## ordered In$_{0.75}$Ga$_{0.25}$P (Pmmm, No. 47)
PBE+D3(BJ) results
DOS within ~0.2 eV of E$_F$: 0.358 states/eV per atom